First-principles data

crystal; symmetry; system; theory; remark; result
nickel at a Σ3 (112)[11̄0] symmetrical tilt grain boundary in face-centered cubic rhodium; -; sitting substitutionally on Rh positions, solute excess counted as 2.83 solute atoms per nm²; GGA-PBEsol; the functionals differ on the solute's moment; Ni impurity moment 0.00 Bohr magnetons
ordered Ga₀.₁₂₅Al₀.₈₇₅N; Cm, No. 8; Nb_Al, ordered-alloy cell, site 4b, N coordination number 4, mean interatomic distance to these N atoms 1.89 Å; r²SCAN with HSE06 band edges; "less sure for a partly filled d or f shell; a charge may not be stable; the host's gap may be too narrow"; "acceptor ionization energy (0/−) 5.18 eV; (0/−) charge transition level below the CBM 0.04 eV"
a-InZnO (In:Zn = 1:3); -; "O atom (bonded to 1 In and 3 Zn; 3.34 Å from the defect) at an O vacancy with one H 2.1 Å away (charge -1; as H on metal; the missing O was bonded to 2 In and 2 Zn; the metals nearest to the vacant site are Zn at 1.7 Å, In at 2.0 Å, Zn at 2.3 Å, In at 2.6 Å and Zn at 2.6 Å)"; HSE06 on r²SCAN geometries; "such values missed their lab check; a learned potential made the glass; it may ionize in a larger cell; metals trap two of the electrons, and in HSE06 such forms are almost never as stable as charge +1"; nuclear quadrupole coupling constant C_Q of ¹⁷O 2.67 MHz
bare monoclinic-phase ZrO₂ (1̄11) substrate; -; P atom (bonded to 3 H, and to Zr of the surface) of intact adsorbed PH3, 0.75 nm⁻² coverage; r²SCAN+rVV10; -; "length of the P–H bond 1.41 Å; distance from adsorbate P to the bonded surface Zr atom 2.88 Å; vertical distance above the highest heavy atom of the adsorbate-free surface 1.7 Å"
aqueous-phase reaction H₃PO₄ + In(OH)₂(OInF₂(H₂O))(H₂O) -> P(O)(OH)₂(OInF₂(H₂O)) + In(OH)₃(H₂O); -; 1 molar in pure water, molecules treated as undissociated, explicit solvent omitted; DLPNO-CCSD(T)/CBS//B3LYP-D4 plus ωB97M-V/SMD solvation; checked against only a few measurements; G(products) − G(reactants) at 25 °C 3.9 kJ mol⁻¹
antipolar orthorhombic (Pbca) HfO2 with Ga on 9.38% of the cation sites and V on 9.38% of the cation sites; -; stress-free, one quasi-random Hf26Ga3V3O64 cell; r²SCAN+rVV10; -; "effective coordination number of oxygen 3.2; d_mean(O), bond length 2.078 Å"
low-density amorphous InGaZnO₄ (4.75 g/cm³); -; "O atom (neighbours Zn at 1.89 Å (which has 3 O), Zn at 1.96 Å (4 O), Zn at 2.00 Å (4 O), Zn at 2.04 Å (4 O); 2.74 Å from the defect) at an O vacancy (charge +2; the missing O was bonded to 1 In and 3 Zn; nearest metals Zn at 2.0 Å, Zn at 2.5 Å, In at 2.5 Å, Zn at 2.9 Å and Zn at 3.2 Å), 1 eV smearing, energy calibration from the experimental ZnO peak position"; r²SCAN with half a core hole; "such values missed their lab check; a learned potential made the glass"; "O K-edge absorption onset at a cross section of 0.25 Mb 532.01 eV; O K-edge XAS centroid (528–548 eV) 539.03 eV; O K-edge XANES peak energy (peak 1 of 3) 534.1 eV; O K-edge absorption peak energy (2nd of 3 peaks) 537.4 eV; O K-edge XANES peak position (peak 3 of 3) 546.6 eV"
HfSiO₄; I4₁/amd, No. 141; Y_Hf–N_O pair, most favourable atomic arrangement for each defect charge; r²SCAN; "the supercell may bias an open shell's anisotropy; not checked against measurements"; "strain derivative of the formation energy in charge state 0 under tensile biaxial strain in the (001) plane -224 meV/%; dE_f/dε for uniaxial stress ∥ [100] (ε > 0 in tension, q = 0, min. over orientations) -135 meV/%; highest slope of formation energy vs. tensile strain among defect orientations, uniaxial stress along [100], charge 0 -77 meV/%"
a Ga vacancy near the interface of Al2O3 on As-terminated In0.5Ga0.5As(001); -; 5.4 Å into the In0.5Ga0.5As from interface 1, the upper As-terminated (001) face of In0.5Ga0.5As against Al2O3, at a site bonded to 4 As; HSE; "one site in one model; a metastable level; this method missed its lab check"; "defect transition level (-2/-3) above EV of In₀.₅Ga₀.₅As 0.52 eV; Ec − E(-2/-3), In₀.₅Ga₀.₅As 0.00 eV; -2/-3 CTL referenced to the VBM of amorphous Al₂O₃ 4.58 eV; trap level (-2/-3) below EC of a-Al₂O₃ 0.85 eV"
(2×2)-O/Ru(0001) (0.25 ML, hcp hollow); -; "C atom (in C13H17HfO; bonded to H, 2 C and Hf; one of 8 alike) of reacted Hf(MeCp)2Me(OMe) (split into C13H17HfO (on O) and CH3 (on Ru)), 0.57 nm⁻² coverage"; r²SCAN on r²SCAN+rVV10 geometries; other products may be lower; "ground-state Bader charge of C -0.17 e; spread of initial-state C 1s binding-energy shifts over like sites (maximum minus minimum) 0.24 eV"
gaseous AsBr; -; name: arsenic monobromide; G0W0@ωB97X-D3(BJ)//ωB97X-D3(BJ); not checked against measurements; "vertical ionization energy from occupied level 1 (counted from the HOMO, degenerate levels as one) 9.0 eV; vertical ionization energy from occupied level 2 (counted from the HOMO, degenerate levels as one) 11.3 eV; vertical ionization energy from occupied level 3 (counted from the HOMO, degenerate levels as one) 11.9 eV; vertical ionization energy from occupied level 4 (counted from the HOMO, degenerate levels as one) 12.5 eV; vertical ionization energy from occupied level 5 (counted from the HOMO, degenerate levels as one) 17.5 eV; vertical ionization energy from occupied level 6 (counted from the HOMO, degenerate levels as one) 19.2 eV"
CuO bulk phase; P21/c; etch reaction CuO(s) + 2 HCl(g) + TMEDA(g) → CuCl2(TMEDA)(g) + H2O(g) (TMEDA = tetramethylethylenediamine); RPBE//r²SCAN+rVV10; "only r2SCAN+rVV10 has a lab check's verdict; r2SCAN+rVV10 distorts this crystal's cell"; ΔE_rxn per atom removed (overall reaction) -1.44 eV
the transition state of the gas-phase protolysis Nb(N(CH3)2)5 + H2O2 → Nb(N(CH3)2)4(OOH) + HN(CH3)2; -; singlet path; ωB97X-D3(BJ); -; "Nb-N distance (breaking bond) 2.25 Å; MBO(Nb–N) for the breaking bond 0.54; H-O distance (breaking bond) 1.22 Å; MBO(H–O) for the breaking bond 0.56; incipient Nb–O bond distance 2.36 Å; Mayer bond order of the incipient Nb···O bond 0.53"
amorphous ZrO2 on amorphous Al2O3; -; "O atom (bonded to 3 Zr at 2.00 to 2.14 Å; 2.8 Å from the defect's centre; 4.2 Å into the amorphous ZrO2 from the interface) at an O vacancy (charge 0; 5.6 Å into the amorphous ZrO2 from the interface) in a stack"; HSE06 ΔSCF; "atoms' shifts narrowly missed their lab check; one small model of the interface"; defect-induced shift in the O 1s binding energy of the same atom -0.11 eV
am-Ga₂O₃; -; Ga atom (bonded to 4 O at 1.80 to 1.86 Å), non-defective cell, melt-quench realization 5; r²SCAN; "such values missed their lab check; a learned potential made the glass"; "C_Q(⁷¹Ga) 12.9 MHz; quadrupolar asymmetry parameter ηQ 0.74"
zero-bias MIM junction of FE HfO₂(001) (Pca2_1) with Mo(110) on both sides; -; 8 cation planes thick, bcc Mo strained to fit the film, abrupt single-domain model, polarization counted from cubic fluorite, with 1/2 O removed for each outermost cation at its top interface, polarized away from the top interface, planes counted from the interface that the polarization points away from; r²SCAN+rVV10; not checked against measurements; "layer-resolved out-of-plane cation–anion polar shift (cation layer 2) 0.30 Å; layer-resolved out-of-plane cation–anion polar shift (cation layer 3) 0.31 Å; layer-resolved out-of-plane cation–anion polar shift (cation layer 4) 0.31 Å; layer-resolved out-of-plane cation–anion polar shift (cation layer 5) 0.31 Å; layer-resolved out-of-plane cation–anion polar shift (cation layer 6) 0.32 Å; layer-resolved out-of-plane cation–anion polar shift (cation layer 7) 0.32 Å"
bare Ta(110); -; adsorbed product of the step RuCp2 → Ru(C5H5)* + C5H5*, coverage 0.81 per nm²; r²SCAN on r²SCAN+rVV10 geometries; the product may have lower forms; Φ (with adsorbate) 4.00 eV
bare hexagonal La2O3(0001); -; ordered monolayer of the sulfonic acid C10H5F17O3S (R-SO3H → RSO3* + H*, R = 1H,1H,2H,2H-perfluorodecyl, H* on a surface anion), 2.49 molecules per nm², 1 per cell; r²SCAN+rVV10 on rev-vdW-DF2 geometries; "this kind of calculation missed its lab check; such changes were mostly too negative; includes a rearrangement of the surface"; work function change upon coating (vacuum level shift, no band bending) -0.32 eV
Sc-terminated ScSi(010) with one Si atom 5.4 Å below the surface replaced by Nb; -; c shortest, b longest axis (c < a < b); rev-vdW-DF2; -; "height of Nb relative to the top atomic plane of the clean surface -5.21 Å; off-centre displacement of the niobium atom 0.18 Å; nearest-neighbor Nb–Si distance 2.57 Å; nearest-neighbor Nb–Sc distance 2.77 Å; partial charge on Nb from Bader analysis -0.85 e; maximum host-atom displacement 0.19 Å"
CuAu-I ordered In₀.₅Ga₀.₅As; P4̄m2, No. 115; V_In–Si_In pair, atomically ordered alloy, global-minimum geometry for each charge state q; HSE; "the spin is unsure; not checked against measurements"; "acceptor ionization energy (0/−) 0.19 eV; d(ET − EV)/dp, 0/-1 level -39 meV/GPa; pressure coefficient of EC − ε(0/-1) 143 meV/GPa"
dissociation of adsorbed Si₃H₈ into adsorbed SiH₃SiH₂ and SiH₃ on the Si-terminated (112) surface of tetragonal MoSi₂ carrying 14.5 F atoms per nm²; -; periodic surface cell of 1.24 square nanometres; rev-vdW-DF2; "this method missed its lab check on clean surfaces' barriers; the surface itself rearranges; the layer rearranges into a lower form than its reference; the layer has a lower arrangement that the search missed; counts from the reactant's rearranged layer; may include a further rebuilding of the surface; no saddle, and the path may rise further"; Ea along the proposed path (from the adsorbed reactant) 2.55 eV
iodine transfer to the surface (SiI₂* → SiI* + I*) on Si-terminated TaSi₂(101̄2) with an initial Si adatom density of 15.7 nm⁻²; -; periodic surface cell of 1.53 square nanometres; optB88-vdW//rev-vdW-DF2; "the same calculation in rev-vdW-DF2 missed its lab check on clean surfaces' barriers; the barrier may be too high, as the path starts above the reactants' lowest state; counts from the reactant's rearranged layer; the top may be too high, as its layer is in a higher form than the reactant's; the layer is metastable; the clean surface's value is doubtful"; change in transition-state energy from the clean surface, with both energies relative to the gas 0.25 eV
the reaction N(CH3)2* → CH3NCH2* + H* on Al/Cu-terminated θ-CuAl2(101); -; -; RPBE//rev-vdW-DF2; -; activation energy (Ea) relative to the adsorbed reactant state 1.59 eV
intermediate of the gas-phase oxidative addition Ru(CH3)Cp(CO) + CH4 → RuH(CH3)2Cp(CO); -; singlet, with both the reactant and the product bonds; ωB97M-V//ωB97X-D3(BJ); not checked against measurements; relative enthalpy at 298 K (vs. separated reactants) -22.7 kJ mol⁻¹
CH₃C(C)C(C)CH₂ on the Al/Ru-terminated (110) surface of RuAl; -; -; rev-vdW-DF2; this method missed its lab check; reaction energy of formation from gaseous CH₄ and gaseous H₂ 5.93 eV
h-BN; P6₃/mmc, No. 194; V_N–Be_B pair, at the measured lattice, charge +1, spin 1/2, about Cs symmetry, nucleus: N with 3 B at 1.38 to 1.48 Å, 1.38 Å from the atom with the most spin, mean of 2 alike, the lower in isotropic coupling's size of 2 such; r²SCAN on HSE06 geometries; "this charge is never the stable one; in a test radical the isotropic part was over 25% off the all-electron value"; "isotropic ¹⁴N hfcc 5.56 MHz; axial part b of the ¹⁴N hyperfine interaction (A∥ = a_iso + 2b) 1.65 MHz"
amorphous Ga-Zn oxide (Ga:Zn = 1:2); -; "O atom (bonded to 1 Ga and 3 Zn; 3.13 Å from the defect) at an O vacancy holding two H (charge +2; as one H on metal and a hydroxyl; the missing O was bonded to 1 Ga and 3 Zn; nearest metals Ga at 1.7 Å, Zn at 2.1 Å, Zn at 2.3 Å, Zn at 2.9 Å and Ga at 3.4 Å)"; LAK on r²SCAN geometries; "such values missed their lab check; a learned potential made the glass"; nuclear quadrupole coupling constant C_Q of ¹⁷O -1.85 MHz
Cl/α-quartz SiO₂(0001) (single adatom, bare siloxane-terminated surface); -; -; r²SCAN+rVV10; not checked against measurements; adsorption energy relative to the free atom (negative = bound) -0.216 eV
a-GaZnO (Ga:Zn = 1:5); -; "Zn atom (with a share of the trapped electrons; neighbours O at 2.02, 2.03 and 2.24 Å; nearest metal Zn at 2.45 Å; 3.75 Å from the defect) at interstitial H (charge -1; as a hydroxyl; nearest metals Ga at 2.4 Å, Zn at 2.6 Å, Zn at 2.7 Å, Zn at 2.8 Å and Zn at 2.8 Å)"; HSE06 ΔSCF on r²SCAN geometries; "not checked against measurements; a learned potential made the glass; metals trap two of the electrons, and in HSE06 such forms are almost never as stable as charge +1; includes a lasting rearrangement of the glass; without the cell's charged background, about 0.2 eV higher per unit of positive charge"; Zn 2p binding energy relative to the average for zinc in the defect-free film -0.14 eV
rutile TiO2; P42/mnm; Rh on Ti's site, net spin 3 μB at charge +2 and 2 μB at charge +1; DD-r²SCAN; "depends on the cell's size; the host itself traps this carrier about as well"; "(2+/+) charge transition level above the VBM 0.51 eV; (2+/+) charge transition level below the CBM 2.96 eV"
hydroxylated α-Al2O3(0001), with 15.3 bridging OH per nm²; -; "reaction O-WCl4* + H2O → O-WCl3(OH)* + HCl (co-reactant's ligand exchange; following O-H* + WCl5 → O-WCl4* + HCl; the grafted W is bonded to one O of the surface), 1.37 nm² cell"; rev-vdW-DF2//r²SCAN+rVV10; r2SCAN+rVV10 missed its lab check on barriers; "Ea from the adsorbed state 0.78 eV; ETS − E(separated reactants) 0.18 eV; reverse reaction barrier relative to the adsorbed product state 0.47 eV; energetic span of the reaction path, desorption included (largest rise from any state to a later one) 0.83 eV"
ordered Ga₀.₇₅Al₀.₂₅P; P4̄3m, No. 215; Ru_Al, ordered phase of the alloy; r²SCAN with HSE06 band edges; "less sure for a partly filled d or f shell; a charge may not be stable"; "(−/2−) charge transition level above the VBM 1.99 eV; (−/2−) charge transition level below the CBM 0.30 eV"